First-principles data

| compound | symmetry | case | method | remark | work function [eV] | observed |
|---|---|---|---|---|---|---|
| (0 1 0)-oriented WP2 surface | Cmc2_1 | 16.7 Å thick film | DFT (PBE) | - | 4.99 | - |
| (11-20)-oriented Ce2NiSi3 surface | P-6m2 | 4.0 Å thick film | r2SCAN meta-GGA | - | 3.97 | - |
| (0 0 1)-oriented MnP-type RhGe surface | - | 9.7 Å thick film | DFT (PBEsol) | - | 4.61 | - |
| marcasite-type RuTe2 | Pnnm | (100) surface, 10.7 Å film | DFT (PBE) | - | 4.51 | - |
| (11-20)-oriented TaP surface | P-6m2 | 11.5 Å thick film | r2SCAN meta-GGA | - | 4.10 | - |
| (11-20)-oriented Si2CGe surface | P3m1 | 10.3 Å thick film | SCAN | - | 4.48 | - |
| Y2C2IBr | - | sheet | revPBE | - | 4.37 | - |
| (1 1 0)-oriented LaBi2 surface | Cmce | 6.9 Å thick film | r2SCAN meta-GGA | - | 3.70 | - |
| NbAs | I41md | (110) surface, 8.5 Å film | DFT (PBEsol) | - | 4.10 | - |
| (0001)-oriented hexagonal NbSi2 surface | - | 6.6 Å thick film | DFT (PBE) | - | 4.06 | NbSi2 (P6222): work function 4.34 eV |
| (1 0 0)-oriented Ni2Cu3 surface | C2/m | 7.2 Å thick film | DFT (PBEsol) | - | 4.91 | - |
| (1 0 0)-oriented ZrCuSiP surface | P4/nmm | 5.3 Å thick film | DFT (PBEsol) | - | 4.69 | - |
| (0 0 1)-oriented FeB surface | Cmcm | 7.4 Å thick film | DFT (PBE) | - | 5.00 | FeB (Pnma): work function 3.6 eV |
| PtNiGe2 | Pmc21 | (010) surface, 11.9 Å film | DFT-LDA | - | 4.99 | - |
| (1 0 0)-oriented AgCoGaO3 surface | Pmn2_1 | 4.0 Å thick film | r²SCAN+rVV10 | - | 4.18 | - |
| NaBiAsBr | R3m | sheet, 2 layers | DFT-LDA | doubtful | 3.70 | - |
| (0 0 1)-oriented η-AuSn4 surface | Ccce | 13.3 Å thick film | rev-vdW-DF2 | - | 4.34 | - |
| (1 1 0)-oriented tetragonal CuZr2 surface | - | 4.5 Å thick film | MS2 | - | 3.96 | - |
| FePd | P63/mmc | (10-10) surface, 4.6 Å film | DFT (PBE) | - | 4.60 | - |
| HfSn3Te6S2 | - | sheet | HSE06 hybrid DFT | doubtful: this k-mesh is coarse for a metal | 5.46 | - |
| ScSbSeTe2 | - | mercury-for-antimony substitution (Hg_Sb) in a sheet, 1 of 7 replaced | DFT (PBEsol) | doubtful | 4.93 | - |
| Ag3Zn | Pm-3m | (111) surface, 9.2 Å film | DFT (PBEsol) | - | 4.71 | - |
| (10-11)-oriented AlCu surface | R-3m | 7.2 Å thick film | DFT (PBE) | - | 4.29 | - |
| VO2(R) | - | (1 0 0) surface, 11.3 Å thick film | RPBE | - | 5.56 | VO2 (P21/c): work function 4.81 eV |